DFT results

[rVV10] WTiMo2S8 (#156), neutral V(S) center (site 7 of 8), 36 atoms per supercell, pure elements as reference: E_form = 3.11 eV
[r2SCAN] V2IrC (#194), neutral v(Ir) center, 32 atoms per supercell, pure elements as reference: E_form = 3.29 eV
[PET-OMat-S (machine-learned potential)] SbTeCl, neutral Te-on-Cl antisite in a sheet, 36-atom cell, from the pure elements: E_form = 1.57 eV
[r2SCAN] NaTlCdTe2 (C2/m), neutral Li interstitial, 30-atom cell, from the pure elements (remark: doubtful): E_form = -0.05 eV
[OFR2] BaSrCu2S2F2 (#99), neutral V(S) center (site 2 of 2), 32 atoms per supercell, pure elements as reference (remark: doubtful: it includes the strain energy of another functional's geometry): E_form = 3.28 eV
[r2SCAN] Hf4SiC2 (#11), neutral V(Si) center, 28 atoms per supercell, pure elements as reference: E_form = 2.78 eV
[AM05] double perovskite Ba2LiOsO6, neutral V(Li) center, 40 atoms per supercell, pure elements as reference (remark: doubtful: it includes the strain energy of another functional's geometry): E_form = 3.50 eV
[HSE06] Cd3Hg3S5Se (P1), neutral S interstitial, 36-atom cell, from the pure elements (remark: doubtful: it includes the strain energy of another functional's geometry): E_form = 1.77 eV
[HSE06] Ti5Cu3 (#123), neutral V(Cu) center (site 1 of 2), Cu-rich limit, 32-atom supercell (remark: doubtful: it includes the strain energy of another functional's geometry): E_form = 1.49 eV
[PBEsol] Ra2ZrSnO6 (#225), neutral V(Zr) center, 40 atoms per supercell, pure elements as reference: E_form = 16.27 eV
[r2SCAN+SOC] K8Na3Tl13 (#166), neutral V(K) center (16-fold site), 24 atoms per supercell, pure elements as reference (remark: doubtful: it includes the strain energy of another functional's geometry): E_form = 0.95 eV
[PBEsol] Ti3NbCo8 (#8), neutral V(Co) center (site 1 of 4), 36 atoms per supercell, pure elements as reference: E_form = 1.97 eV
[PBEsol] Ti3N (#182), neutral V(Ti) center, N-rich limit, 24-atom supercell: E_form = 2.45 eV
[r2SCAN] La2AgBi (#123), neutral Ag(Bi) center, 32 atoms per supercell, pure elements as reference: E_form = 1.90 eV
[PBEsol] In3Al3P5As (#1), neutral As(In) center (site 1 of 3), 24 atoms per supercell, pure elements as reference: E_form = 1.77 eV
[PBEsol] TaIrSi (Pnma), neutral Ir-on-Si antisite, 24-atom cell, from the pure elements: E_form = 2.39 eV